Simulation summary

Calculations on W3MoSe5STe2 (Pm) with GGA-PBE (remark: doubtful) yield a me* of 0.71 m0.
With GGA-PBE, we obtain for the (110) facet of LaAlGe (I4_1md) (thickness t = 7.7 Å) a density of electronic states g(E) within roughly 0.2 eV on either side of the Fermi level of 0.519 states/eV per atom.